Calculated properties

CuAu-ordered GaSb0.5As0.5; r²SCAN+rVV10; lattice thermal conductivity in its best direction at 300 K by the Boltzmann equation in r2SCAN 28.29 W/(m K)
Al1 Be4 Ni1 (F-43m); r²SCAN; calculated band gap 0.00 eV
Ag11 Sr3 (Immm); GGA-PBEsol; shear modulus 21 GPa; Young's modulus 58 GPa
Cd2 O3 Sr1(0 0 1) slab (Cmcm); r²SCAN; ionization potential 4.59 eV
C3 Nb2 Zr2 (C2/m); anisotropic Eliashberg theory in PBEsol; superconducting temperature by anisotropic Eliashberg theory 0.0 K
RuSn2 (I4/mcm); r²SCAN+rVV10; bulk modulus 139 GPa
Al2 Ge1 Te1 (I-42d); G0W0 from r²SCAN (with r²SCAN's spin-orbit coupling added); calculated least direct gap by G0W0 with spin-orbit coupling 1.74 eV; calculated excess of the least direct gap over the band gap by G0W0 with spin-orbit coupling 0.00 eV
Mn2 Nb1 (P63/mmc), u: 5.7, j: 0.76, double counting: fixed, bands: r2scan, kelvin: 600, wavelength: 5000; r²SCAN+DMFT at 600 K with U = 5.7 eV, J = 0.76 eV and a fixed double counting; paramagnet's gap in DMFT's optics 0.0 eV; reflectance at 5000 nm by DMFT 85 %; absorption coefficient at 5000 nm by DMFT 30.1 per μm; weight of the conductivity under 0.5 eV by DMFT, as a share of the bands' 93 %; solar absorptance of a metal's flat surface by DMFT 32.8 %; daylight transmittance of a metal's 10 nm film by DMFT 12 %